Within r2SCAN+rVV10, AgScP2Se6 (#163) is found to have an energy of formation of -0.63 eV per atom. MgAgGe (magnesium silver germanide) (#216) (no spin) was studied in DFT-PBE, where its energy of formation equals -0.07 eV per atom. Within DFT-r2SCAN, intermetallic Na3Sn5 (#139) is found to have an energy of formation of -0.13 eV per atom. Within DFT-HSE06, LaLuO3 (lanthanum lutetium oxide) (#62) is found to have an energy of formation of -3.60 eV per atom. LiSrInAs2 (lithium strontium indium arsenide) (#156) was studied in DFT-r2SCAN, where its energy of formation equals -0.94 eV per atom. Within DFT-r2SCAN, Li2AgBiO4 (lithium silver bismuth oxide) (#13) is found to have an energy of formation of -1.22 eV per atom. In the lab, BeO (P63mc) shows a formation enthalpy of -609.4 kJ/mol, or -3.158 eV/atom (298 K). β-BeO was studied in DFT-r2SCAN, where its energy of formation equals -2.96 eV per atom. Within DFT-r2SCAN, Li12O5(O2) (#47) is found to have an energy of formation of -1.82 eV per atom. Within DFT-r2SCAN, Y4Rh7Ge6 (yttrium rhodium germanide) (#139) is found to have an energy of formation of -0.94 eV per atom. As measured, Zn(OH)2 (orthorhombic, P212121) has a formation enthalpy of -644 kJ/mol. Within r2SCAN+rVV10, Zn(OH)2 (#41) is found to have an energy of formation of -1.28 eV per atom. Zn2WTe2Cl4 (#160) was studied in r2SCAN+rVV10, where its energy of formation equals -0.95 eV per atom. Within rev-vdW-DF2, Ba2Ag3O4Br2 (#139) is found to have an energy of formation of -1.25 eV per atom. Within DFT-r2SCAN, Sr2CuGaO3S (#129) is found to have an energy of formation of -2.21 eV per atom. Within DFT-HSE06, SrAl2O(BO3)2 (#155) is found to have an energy of formation of -2.96 eV per atom. Within r2SCAN+U, BaVF7 (P312) is found to have an energy of formation of -3.27 eV per atom. Within DFT-r2SCAN, Li2NiH6 (lithium nickel hydride) (#136) (no spin) is found to have an energy of formation of -0.15 eV per atom.